DFT results

* AgCuPt3W (I4/mmm, tetragonal): GGA-PBEsol ΔEf -0.1 eV/atom
* Zr2Sn (Pnma): GGA-PBEsol (remark: without LO-TO splitting) highest-frequency Γ mode without LO–TO splitting 211 cm^-1
* MgHfAs2 (R3m), (11-20) surface, 7.6 Å film: r²SCAN conduction band minimum below the vacuum level 4.2 eV
* Cu6Pd5Pt (C2/m, monoclinic), Au_Cu (next to 6 Pd and 2 Pt), site fraction 1/18: r²SCAN density of states within about 0.4 eV of the Fermi energy 1.075 states/eV per atom
* GeNi2Pt6Si7Sr4 (I-42m, tetragonal): MACE-MPA-0 (machine-learned potential) polycrystalline transverse sound velocity 2.087 km/s, θD from the mean sound velocity 264.3 K
* AgFPoRa (P4/nmm, tetragonal): PET-MAD-S 1.6 (machine-learned potential) atomic volume 29 A^3/atom
* Fe2MoPt3 (110) surface (P4/mmm, tetragonal), 5.7 Å slab: r²SCAN calculated bandgap 0.0 eV
* FrMnBr3 (P63/mmc): GGA-PBEsol (remark: not the ground state) longitudinal wave velocity of the polycrystalline aggregate 2.129 km/s, polycrystalline transverse sound velocity 1.137 km/s, θD from the mean sound velocity 118.8 K